a-SiO2 slab with 4.1 surface OH per nm², C6H6 adsorbed, 1.45 nm² cell, gas at 10 Pa | transition-state theory on optB88-vdW//r²SCAN+rVV10 (remark: not checked against measurements; one patch of a glass that a learned potential made; the slab has a lower form) | lg θeq for molecular adsorption at 250 °C, with no reactions considered -3.6